{"formula": "LaRhSi₃", "sg": "I4mm", "xc": "r2SCAN", "DOS near EF (about ±0.4 eV) [states/eV per atom]": 0.312}
{"formula": "CoPdZn₆", "sg": "P4/mmm", "case": "Fe at the Pd position, 1 of 4 replaced", "xc": "r2SCAN+rVV10", "DOS near EF (about ±0.4 eV) [states/eV per atom]": 0.384, "electron spin polarization in an energy window around EF [%]": -29.32, "M_tot per cell [μ_B]": 7.851, "highest spin magnetic moment among all atomic sites [μ_B]": 2.644}
{"formula": "Na2MnSnO4", "sg": "P2/m", "case": "Al substituting for Mn, 1 in 4", "xc": "PBEsol", "DOS near EF (about ±0.4 eV) [states/eV per atom]": 0.062, "electron spin polarization in an energy window around EF [%]": -7.86, "M_tot per cell [μ_B]": 14.81, "highest spin magnetic moment among all atomic sites [μ_B]": 4.276}
{"formula": "LaSnSe", "sg": "I4/mmm", "case": "neutral interstitial Se, 30-atom supercell", "xc": "optPBE-vdW", "DOS near EF (about ±0.4 eV) [states/eV per atom]": 0.296}
{"formula": "Cd₂GePbAs₄", "sg": "Fmm2", "xc": "AM05", "DOS near EF (about ±0.4 eV) [states/eV per atom]": 0.256}
{"formula": "Rh₂PtSn", "sg": "P4/mmm", "case": "neutral missing Sn atom, 32-atom supercell", "xc": "MS-PBEl", "DOS near EF (about ±0.4 eV) [states/eV per atom]": 0.838}
{"formula": "Hf₄SeS", "sg": "P6̄m2", "xc": "LDA", "DOS near EF (about ±0.4 eV) [states/eV per atom]": 0.482}
{"formula": "Zr₅P₂S₄", "sg": "R3̄m", "case": "neutral missing Zr atom (site 3 of 3), 33-atom supercell", "xc": "HSE06+D3(BJ)", "DOS near EF (about ±0.4 eV) [states/eV per atom]": 0.375}
{"formula": "A15 Nb₃Ir", "case": "Pd at the Nb position, 1 of 24 replaced", "xc": "HSE06", "DOS near EF (about ±0.4 eV) [states/eV per atom]": 0.506}
{"formula": "TiRu₃O₈", "sg": "P2/m", "xc": "mBEEF", "DOS near EF (about ±0.4 eV) [states/eV per atom]": 0.547}
{"formula": "WMo₂Ge₃Si₃", "sg": "Cm", "case": "Nb at the Mo position (next to 6 Ge and 4 Si), 1 of 6 replaced", "xc": "HSE12s", "DOS near EF (about ±0.4 eV) [states/eV per atom]": 0.162}
{"formula": "Ca₃Ir₂Si₄", "sg": "C2/m", "case": "neutral interstitial Ir, 27-atom supercell", "xc": "HSE06", "DOS near EF (about ±0.4 eV) [states/eV per atom]": 0.283}
{"formula": "TaNb₆Ru₇", "sg": "P1̄", "case": "W at the Nb position (8-fold site), 1 of 12 replaced", "xc": "BEEF-vdW", "DOS near EF (about ±0.4 eV) [states/eV per atom]": 0.658}
{"formula": "ScV₃B₈", "sg": "P6/mmm", "case": "neutral missing B atom (site 2 of 2), 48-atom supercell", "xc": "vdW-DF3-opt1", "DOS near EF (about ±0.4 eV) [states/eV per atom]": 0.297}
{"formula": "SrRhIrGe₂", "sg": "I4̄m2", "case": "neutral missing Rh atom, 25-atom supercell", "xc": "HSE06", "DOS near EF (about ±0.4 eV) [states/eV per atom]": 0.246}
{"formula": "Fe₂Ni", "sg": "Pnma", "xc": "r2SCAN", "DOS near EF (about ±0.4 eV) [states/eV per atom]": 0.725, "electron spin polarization in an energy window around EF [%]": -63.32, "highest spin magnetic moment among all atomic sites [μ_B]": 2.871}